Computed values

crystal, system, theory, remark, log10(A/s⁻¹) at 25 °C (ZPE term included in A), "lg k at 400 °C (rate constant k in s⁻¹, reactant molecule already beside the bond)", "decadic logarithm of the rate in s⁻¹, normalised per bond, with the dissolved molecules in equilibrium with 1 bar of gas at 400 °C", log10(A/s⁻¹) at 400 °C (ZPE term included in A), "lg k at 900 °C (rate constant k in s⁻¹, reactant molecule already beside the bond)", "decadic logarithm of the rate in s⁻¹, normalised per bond, with the dissolved molecules in equilibrium with 1 bar of gas at 900 °C"
a-SiCN:H with 39 at.% H (modeled as Si₃₆N₂₂C₂₈H₅₄), "reaction Si-C + H2 → Si-H + H-C of one molecule with one Si-C bond, for cleavage of one typical 1.85 Å bond between the Si under attack (bound to 1 H, 1 N, 2 C) and the departing C (bound to 1 H, 3 Si, at 106°, 110° and 116° to that bond)", transition-state theory on r2SCAN+rVV10, not checked against measurements; the glass is a bond-switching model; other bonds change too; no tunnelling or back reaction, 10.5, -13.6, -17.4, 10.4, -3.6, -7.3
a-SiC:H with 42 at.% H (modeled as Si₄₀C₄₄H₆₀), "reaction Si-H + H2 → Si-H + H2 of one molecule with one Si-H bond, single site chosen for low TS energy, bond length: 1.47 Å, attacked Si coordination: 1 H + 3 C, leaving H coordination: 1 Si", transition-state theory on r2SCAN+rVV10, not checked against measurements; the glass is a bond-switching model; other bonds change too; no tunnelling or back reaction, 11.9, -5.5, -11.1, 11.7, 1.6, -3.6